Computed values

AgAlTeSe in Pm by HSE06 (remark: doubtful: it includes the strain energy of another functional's geometry) => ΔE_mix vs. Pmn21 AgAlTe2 and Pmn21 AgAlSe2 16.32 meV/atom
Zr2RuAl3 in R-3m by r2SCAN => ρ0λ along c 10.55 10⁻¹⁶ Ω m²
Zn2PbGeP4 in I-4 by SevenNet-l3i5+D3(BJ) (machine-learned potential) => heat of formation -0.06 eV atom⁻¹
calcium gold silicide (Ca2Au3Si) in R-3m by HSE06 => electronic DOS in a window of about ±0.2 eV centered on the Fermi energy 0.328 states/eV per atom
NbV2CN2 in Amm2 by r2SCAN => V/N 9.5 Å3/atom
magnesium vanadium iodide (MgVI4) in R-3m by rVV10 => V/N 33.5 Å3/atom
Ta4Nb2C3 in P31m by PBEsol => heat of formation -0.63 eV atom⁻¹
titanium phosphide (TiP4) in C2/m, on the lattice of VP4 by rSCAN => electronic DOS in a window of about ±0.2 eV centered on the Fermi energy 0.403 states/eV per atom
Ta-In-Al compound Ta2InAl in I-4m2, on the lattice of Zr2InAl by PBEsol => calculated bandgap 0.00 eV
Co-Ni-Mn compound Co3NiMn4 in Im-3m by HSEsol => net spin moment 2.47 μB/atom
La-Ru-Pt compound La2Ru3Pt in R-3m, on the lattice of La2Ru3Co by PBEsol => lowest optical phonon frequency at Γ (imaginary shown as negative) 67.82 cm⁻¹
CsMg4PAs2 in P4/mmm, -1% biaxial strain in the (100) plane by DD-PBE0 => calculated minimum direct band gap 2.120 eV
Bi2Sb2SSeTe4 in Cm, -2% uniaxial strain along [001] by optPBE-vdW => V/N 32.6 Å3/atom
SnGeS4 in P-42c by TASK (remark: doubtful) => electron effective mass 0.35 mₑ
InGa4P3As2 in R3m, +0.5% uniaxial strain along [11-20] by PBEsol => lowest optical phonon frequency at Γ (imaginary shown as negative) 42.29 cm⁻¹
Cs2MgPbCl6 in Fm-3m by PET-MAD-S 1.6 (machine-learned potential) => speed of sound (longitudinal, polycrystalline) 3.584 km/s, vt (polycrystal) 1.958 km/s, Debye temperature from elastic wave velocities 207.4 K